Calculated properties

DFT-HSE06 gives a Rh substitutional on Zn in wurtzite ZnO (space group P6₃mc, hexagonal) (charge 0, spin 3/2, about C3v symmetry, nucleus: O with 3 Zn at 1.96 Å and 1 Rh at 2.12 Å, 2.12 Å from the atom with the most spin, mean of 3 alike) a smallest-magnitude principal value of the ¹⁷O hyperfine tensor of -15.2 MHz, a ¹⁷O A-tensor eigenvalue of intermediate magnitude of -16.2 MHz, a ¹⁷O A-tensor eigenvalue of largest magnitude of -29.5 MHz and a core-polarisation term of the isotropic ¹⁷O HFCC of 6.13 MHz. HSE06 at r2SCAN's lattice predicts that W on Hf's site next to interstitial H in monoclinic HfO2 (space group P21/c) (charge 0, C1 symmetry) has a H–W bond length at the defect of 1.645 Å. r2SCAN+rVV10 predicts that the band of the C-C stretch of CH3 bonded to C (mixed with the symmetric N-C stretch of CH2 bonded to C and N; rock of CH3 bonded to C; the 2nd highest in wavenumber of 3 such; one mode per cell) at the reacting site after the step O-H* + SiMe3(NEt2) → O-SiMe2(NEt2)* + CH4 on hydroxylated α-cristobalite SiO₂(101) (single silanols, 4.9 OH/nm²) (1.6 nm² cell) (remark: such values missed their lab check in r2SCAN+rVV10; the product may have lower forms) has a harmonic frequency of 1020 cm⁻¹. optB88-vdW//rev-vdW-DF2 predicts that the reaction Ru(chd)(CO)3* → Ru(cyclo[CH2CHCHCHCHCH])(CO)3* + H* on Ru/Si-terminated CsCl-type RuSi(110) (chd: 1,3-cyclohexadiene) (remark: the same calculation in rev-vdW-DF2 missed its lab check; the barrier may be too low, as DFT didn't follow the whole path; the barrier may be far too high, as the path may not begin at the reactant's lowest pose) has an activation barrier relative to the adsorbed reactant of 2.03 eV.